DFT results

TASK predicts that defect complex of an oxygen vacancy and an added nitrogen atom near the a-HfO2/a-InGaZn4O7 heterointerface (at a depth of 0.2 Å in amorphous HfO2 from interface 1) (remark: one site in one model; includes a wider rearrangement of the stack; the same calculation in HSE06 missed its lab check) has a transition level above valence band of amorphous InGaZn4O7 (+4/+2) of 0.68 eV, a transition level above valence band of amorphous InGaZn4O7 (+2/+1) of 1.58 eV and a transition level above valence band of amorphous InGaZn4O7 (+1/-1) of 1.65 eV.